Computed values

| formula | system | functional | d_min(Cl_ads-Co_surf) [Å] |
|---|---|---|---|
| Cl adatom on Co(0001) with 1 ML of fcc-site H | coverage of 1.19 nm⁻² | RPBE | 2.44 |